Computed values

Q: What does hybrid DFT (HSE06) give for Cd3SrO4 (space group Pm-3m)?
A: The volume per atom is 14 Å³ per atom.

Task: estimate the r²SCAN+rVV10 result for SnZnSbP (space group Cc).
Answer: lattice contribution to the thermal conductivity at 300 K, maximized over direction (Boltzmann equation, r2SCAN functional) 13.67 W/m-K

Task: estimate the DFT (r2SCAN) result for Sn2La5O12 (space group C2/m).
Answer: largest atom-resolved magnetic moment 0.15 μB, net magnetization 0.04 T and modulus of the electron spin polarization P(EF) 97 %

Q: What does DFT (r2SCAN) give for Sc4SrO6 (space group C2/m)?
A: The bulk modulus is 164 GPa.

Q: What does DFT (r2SCAN) give for MgCr2O4 (space group Fd-3m) (temperature: 300) (remark: without scattering by spins)?
A: The lattice contribution to the thermal conductivity at 300 K, maximized over direction (Boltzmann equation, r2SCAN functional) is 54.88 W/m-K, the isotopically pure average lattice thermal conductivity at 300 K (r2SCAN, BTE) is 55.87 W/m-K, the lattice thermal conductivity along the a axis at 300 K from the Boltzmann transport equation with r2SCAN is 54.88 W/m-K, the b-axis lattice thermal conductivity at 300 K from the Boltzmann transport equation with r2SCAN is 54.88 W/m-K and the c-axis κ_lat at 300 K from first-principles Boltzmann transport (r²SCAN) is 54.88 W/m-K.

Q: What does DFT (r2SCAN) give for the (0001) calcium magnesium nitride surface (space group P-3m1)?
A: The surface formation energy is 0.9 J m-2.

Task: estimate the Boltzmann equation in r²SCAN+rVV10 result for MgCdSb4 (space group F222) (temperature: 300).
Answer: lattice thermal conductivity (κxx + κyy + κzz)/3 at 300 K (r2SCAN, BTE) 2.37 W/m-K, lowest principal lattice thermal conductivity at 300 K from the phonon Boltzmann equation with r2SCAN force constants 1.68 W/m-K, ratio of largest to smallest principal lattice thermal conductivity at 300 K from the phonon Boltzmann equation at the r²SCAN level 1.73, r2SCAN Boltzmann-equation mean phonon linewidth relative to frequency at 300 K 1.53 % and Wigner coherence term as a fraction of the total lattice thermal conductivity at 300 K (r2SCAN, Boltzmann transport) 2.27 %

Task: estimate the hybrid DFT (HSE06) result for BiIn2Cs4Sb3 (space group Cmcm).
Answer: computed minimum direct energy gap 1.10 eV and computed band gap with SOC 1.07 eV